{"compound": "Sn2Pb5Se6Te", "space_group": "P1, no. 1", "system": "v_Se^{0} center (site 6 of 6), 28-atom simulation cell, with respect to the elemental phases", "method": "hybrid DFT (HSE06)", "remark": "doubtful: it includes the strain energy of another functional's geometry", "E_f [eV]": 2.28}
{"compound": "C3A", "space_group": "I4/mmm, no. 139", "method": "DFT (r2SCAN)", "E_form [eV per atom]": -3.25, "measured": "Ca3Al2O6 (Pa-3): formation enthalpy -3.3509 eV/atom (298 K)"}
{"compound": "NaO2Br", "space_group": "P21/c, no. 14", "system": "v_Br^{0} center, 32-atom supercell", "method": "DFT (r2SCAN)", "remark": "doubtful", "total spin magnetic moment of the cell [μB]": 0.500, "maximum site-projected spin moment [μB]": 0.202}
{"compound": "SnZrSe4", "space_group": "Pmn21, no. 31", "system": "two-dimensional crystal, 2-layer-thick film", "method": "HSE06+D3(BJ)", "remark": "doubtful", "EA [eV]": 5.97}
{"compound": "Mg4FeRh5", "space_group": "P4/mmm", "system": "Pt substituting for Rh (site 2 of 3), 5% Pt", "method": "DFT (PBEsol)", "spin polarisation of the electronic states near the Fermi level [%]": -2.23, "total spin magnetic moment of the cell [μB]": 17.43, "maximum site-projected spin moment [μB]": 3.239}
{"compound": "In7P2As2Sb3", "space_group": "Cm, no. 8", "system": "Bi_As center (site 2 of 2), 1/6 substitution", "method": "r2SCAN+SOC", "remark": "doubtful: it includes the strain energy of another functional's geometry", "substitution energy [eV]": 0.82}
{"compound": "ZnMgSe2", "space_group": "Pmc21, no. 26", "system": "(010) face, 21.3 Å thin film", "method": "DFT (r2SCAN)", "ionisation energy [eV]": 6.11}
{"compound": "Cu6NiCo", "space_group": "P3m1, no. 156", "system": "(11-20) face, 3.7 Å thin film", "method": "DFT (r2SCAN)", "near-Fermi-level density of states (DOS, window half-width ≈ 0.2 eV) [states/eV per atom]": 0.477, "spin polarisation of the electronic states near the Fermi level [%]": -39.14, "maximum site-projected spin moment [μB]": 2.083}
{"compound": "fcc Ir", "space_group": "Fm-3m", "system": "Re substituting for Ir, 6.25% Re", "method": "DFT (PBEsol)", "near-Fermi-level density of states (DOS, window half-width ≈ 0.4 eV) [states/eV per atom]": 0.905}
{"compound": "RbAlPH", "space_group": "P63mc", "system": "(11-20) surface, 7.9 Å film", "method": "hybrid DFT (HSE06)", "surface energy σ [J m⁻²]": 0.48}
{"compound": "Zn4HgS4Se", "space_group": "R3m, no. 160", "system": "Cd_Hg center, 1/4 substitution", "method": "r2SCAN+D4", "theoretical maximum gap around the Fermi energy [eV]": 1.465, "theoretical HOMO-LUMO energy gap ΔEHL [eV]": 1.465}
{"compound": "RbCl2F", "space_group": "P4/mmm, no. 123", "method": "EV93", "me* [m0]": 0.65}